{"compound": "barium lanthanum yttrium oxide (Ba3LaY8O16)", "space_group": "Pmn21", "method": "r²SCAN", "specific surface energy of the easiest face in its most favourable termination [J/m^2]": 0.78, "work function of the most stable termination of the lowest-energy surface [eV]": 2.02}
{"compound": "C1 Nb2 Te3 Y3", "space_group": "P4/mmm", "method": "r2SCAN+rVV10", "specific surface energy of the easiest face in its most favourable termination [J/m^2]": 0.40, "work function of the most stable termination of the lowest-energy surface [eV]": 3.31}
{"compound": "YPt5Sb", "space_group": "R-3", "method": "r²SCAN", "specific surface energy of the easiest face in its most favourable termination [J/m^2]": 0.72, "work function of the most stable termination of the lowest-energy surface [eV]": 4.60}
{"compound": "lanthanum gallium nitride (La2GaN2)", "space_group": "P21/m", "method": "r²SCAN", "specific surface energy of the easiest face in its most favourable termination [J/m^2]": 0.62, "work function of the most stable termination of the lowest-energy surface [eV]": 2.28}
{"compound": "La2SbTe", "space_group": "R-3m", "method": "LDA", "specific surface energy of the easiest face in its most favourable termination [J/m^2]": 0.60, "work function of the most stable termination of the lowest-energy surface [eV]": 3.32}
{"compound": "B4 Mn4 Si1", "space_group": "Immm", "system": "element: Si", "method": "r²SCAN", "specific surface energy of the easiest face in its most favourable termination [J/m^2]": 1.56, "work function of the most stable termination of the lowest-energy surface [eV]": 5.00, "silicon share of the lowest-energy facet viewed down the surface normal [%]": 87}
{"compound": "Ba1 La1 O3 Os1 Sc1 Si1", "space_group": "P4/nmm", "method": "r²SCAN", "specific surface energy of the easiest face in its most favourable termination [J/m^2]": 0.54, "work function of the most stable termination of the lowest-energy surface [eV]": 1.95}
{"compound": "RbSc4S6", "space_group": "C2/m", "method": "r²SCAN", "specific surface energy of the easiest face in its most favourable termination [J/m^2]": 0.32}